Simulation summary

Ce-doped m-Hf0.5Zr0.5O2 (P21/c), 6.25 cat% Ce, zero external stress, random alloy modelled by one Hf15Zr15Ce2O64 SQS
functional: r²SCAN
remark: not checked against measurements
energy referenced to the polar Pca21 structure: -41.1 meV per formula unit

gaseous Si(OtBu)3, name: tris(tert-butoxo)silicon
functional: ωB97M-V//ωB97X-D3(BJ)
energy change on structural relaxation of the cation after vertical ionization: -1.58 eV
E(anion, optimized) − E(anion, neutral geometry): -1.05 eV

AlH3(N(CH3)3) adsorbed on Al/Ni-terminated NiAl(110) precovered with 1.8 (Cp) per nm², slab area 1.64 × 10⁻¹⁴ cm² per cell
functional: RPBE//rev-vdW-DF2
remark: the same calculation in rev-vdW-DF2 missed its lab check on clean surfaces
energy of adsorption (negative = exothermic): -0.79 eV

additional O atom in a-Ti35Al15N50, averaged over cells, tunneling neglected
functional: RPBE + harmonic transition-state theory on rescaled r2SCAN geometries and vibrations
remark: not checked against measurements; the glass itself settled at a saddle, which makes this unsure; a most stable site has a host atom moved to another place, and a lower one may have been missed; leaves out a cell with no converged saddle; for H in metallic glasses such barriers are mostly above the measured ones; a learned potential made the glass; may be off by several orders of magnitude
diffusion coefficient at 25 °C as log₁₀(D/(m²/s)): -55.5
diffusion coefficient at 100 °C as log₁₀(D/(m²/s)): -45.6
diffusion coefficient at 400 °C as log₁₀(D/(m²/s)): -28.2

unsupported (110) nanosheet comprising 8 cationic layers of orthorhombic Pca21-ZrO2, polar axis along c, in-plane lattice parameters relaxed, areas refer to the as-cut cell, clean surfaces
functional: r2SCAN+rVV10
remark: this method missed its lab check
surface relaxation of the metal-layer spacing d_1,2 compared with the bulk crystal (first layer outermost, mean of both surfaces): -18.1 %
surface relaxation of the metal-layer spacing d_2,3 compared with the bulk crystal (first layer outermost, mean of both surfaces): 8.1 %
surface relaxation of the metal-layer spacing d_3,4 compared with the bulk crystal (first layer outermost, mean of both surfaces): -6.0 %
surface relaxation of the metal-layer spacing d_4,5 compared with the bulk crystal (first layer outermost, mean of both surfaces): 3.5 %

rupture of the silicon–oxygen bond of the low-k organosilicate model compound Si(CH3)(OH)2-OSiH3 by H2SO4 in an aqueous medium, 1 M pre-complexed etchant, +3 explicit H2O, associative route, alternative to the lowest route found
functional: ωB97M-V/SMD//B3LYP-D4
remark: this method missed its lab check
effective activation Gibbs energy at 25 °C (maximum rise above the lowest preceding minimum, reactants included): 82.4 kJ mol⁻¹

an adlayer of CH2CHCH2 on Ni/Si-terminated NiSi(010) (axes b < a < c), 1.16 nm² cell
functional: r2SCAN+rVV10//rev-vdW-DF2
remark: not checked against measurements
adlayer formation energy per adsorbate at 0.9/nm², with gaseous CH4 and H2 as reference states: 1.55 eV
adlayer formation energy per adsorbate at 2.6/nm², with gaseous CH4 and H2 as reference states: 1.68 eV
adlayer formation energy per adsorbate at 3.5/nm², with gaseous CH4 and H2 as reference states: 1.93 eV
adlayer formation energy per adsorbate at 4.3/nm², with gaseous CH4 and H2 as reference states: 2.13 eV
adlayer formation energy per adsorbate at 5.2/nm², with gaseous CH4 and H2 as reference states: 2.48 eV
adlayer formation energy per adsorbate at 6.9/nm², with gaseous CH4 and H2 as reference states: 3.12 eV

intermediate of the gas-phase silylation Ir(MeCp)(cod) + SiH4 → Ir(SiH3)(cod) + MeCpH, singlet, whose only reacting bonds are the old Ir-C and the new Ir-Si; MeCpH: 1-methylcyclopentadiene, cod: 1,5-cyclooctadiene
functional: PW6B95-D3(BJ)//ωB97X-D3(BJ)
remark: not checked against measurements
ΔH_298 with respect to the isolated reactants: 42.8 kJ mol⁻¹

NH2/H-terminated Si(100)-(2×1) (one of each per dimer, all NH2 on the same side of the dimer row), reaction N-H* + GaMe3 → N-GaMe2* + CH4 (first ligand exchange), simulation box cross-sectional area: 1.18 nm2
functional: RPBE//r2SCAN+rVV10
remark: not checked against measurements
E_ads before reaction (negative = bound): 0.06 eV
reaction energy with reactants and products at infinite separation: -0.82 eV
pre-desorption reaction energy E_rxn (vs. separated reactants): -0.74 eV
gaseous product desorption energy: -0.08 eV

gas-phase abstraction Rh(cod)Cp + CH3 → Rh(cyclo[CH2CH2CHCHCH2CHCHCH])Cp + CH4, cod: 1,5-cyclooctadiene
functional: transition-state theory with Eckart tunneling on ωB97M-V//ωB97X-D3(BJ)
remark: not checked against measurements
log10 of the high-pressure-limit rate constant (cm³ molecule⁻¹ s⁻¹) at 100 °C: -17.6
log10 of the high-pressure-limit rate constant (cm³ molecule⁻¹ s⁻¹) at 200 °C: -16.8
log10 of the high-pressure-limit rate constant (cm³ molecule⁻¹ s⁻¹) at 300 °C: -16.2
log10 of the high-pressure-limit rate constant (cm³ molecule⁻¹ s⁻¹) at 400 °C: -15.7

Sn–SH bond cleavage in gas-phase Sn(SH)
functional: CCSD(T)//ωB97X-D3(BJ)
remark: not checked against measurements; an atom's spin-orbit lowering may be too small
bond dissociation energy at 0 K: 2.93 eV

amorphous HfO2 with 6.7 OH per nm², Cl atom (bonded to Mo; one of 2 alike) of intact adsorbed MoOCl4, coverage 0.84 per nm²
functional: PBEsol ΔSCF on r2SCAN+rVV10 geometries
remark: not checked against measurements; one small patch, and a learned potential made the glass; at best metastable, as a reacted form is lower; a bond of the surface opens; less sure, as electrons probably drifted into a level that the hole pulls down
EB(Cl 2p3/2) − EB(Cl 2p3/2, Cl bonded to Mo in MoOCl4 gas): -2.55 eV

4H-SiC, fluorine–vacancy complex (FC–VSi), 4H polytype, charge +2, spin 3/2, on the hexagonal site of Si and the quasi-cubic site of C, about Cs symmetry, nucleus: C with 4 Si at 1.87 to 1.90 Å, 2.91 Å from the atom with the most spin, mean of 2 alike
functional: DD-PBE0 on HSE06 geometries
remark: a state with opposed spins is lower; not HSE06's ground state
¹³C Fermi contact term a: 6.15 MHz
dipolar ¹³C hyperfine coupling constant T (A∥ = a_iso + 2T): 1.69 MHz
spin density integrated over the atom's Voronoi cell: 0.046 electrons

clean C54-TiSi2(001) slab, Cl atom (bonded to Ta) of intact adsorbed TaCl5, adsorption density 0.64 nm⁻²
functional: r2SCAN on r2SCAN+rVV10 geometries
remark: the thin slab distorts; the surface is metastable, as it has a lower form; at best metastable, as a reacted form is lower; a charge-transfer final state, so the main line may lie higher
final-state partial charge on Cl from Bader analysis, including the charge of the core hole: 0.02 e
ΔN_Bader of the adsorbate (core-hole state minus ground state, overestimates charge transfer): 0.79

N dangling bond bonded to two Si, close to the interface of Si3N4 on polar Al0.25Ga0.75N faces, 5.5 Å into the amorphous Si3N4 from interface 1, the metal face, (0001), of Al0.25Ga0.75N against Si3N4, total charge 0, reaction: N• + H2 → N-H + H
functional: RPBE
remark: one path at one site in one model; the released atom ends up bonded, not free; not checked against measurements
reverse activation energy: 1.03 eV

dissociation of adsorbed cyclo[C(CH2)CCHCHCH] into cyclo[C(CH)CCHCHCH]* and H* on Al/Sc-terminated Al3Sc(111)
functional: rev-vdW-DF2
remark: not checked against measurements
reaction energy E_rxn, non-interacting separate adsorbates: 0.09 eV